Computed values

With DFT-r2SCAN, we obtain for CsRbCd2P2 in P4mm (+0.8% biaxial strain in the (001) plane) an energy difference ΔE with respect to the unstrained lattice of 0.735 meV per atom and an average in-plane stress (tensile positive) of 0.490 GPa. With MACE-MPA-0+D3(BJ) (machine-learned potential), we obtain for Ge2S6Sn in C2/c a G_H of 14.73 GPa, a Hill-averaged Young's modulus of 36.47 GPa, a Poisson's ratio from the Hill-averaged bulk and shear moduli of 0.238, a polycrystalline longitudinal elastic wave velocity v_l of 3.492 km s⁻¹, a transverse acoustic velocity v_T in polycrystalline form of 2.048 km s⁻¹ and a θ_D^el of 234.4 K. With HSEsol, we obtain for FePTe in P2_1/c a calculated bandgap energy of 1.89 eV. Calculations on IrSnSe4 in C2/m (-0.8% biaxial strain in the (100) plane) with vdW-DF3-opt2 yield a DOS near E_F (about ±0.2 eV) of 0.668 states/eV per atom.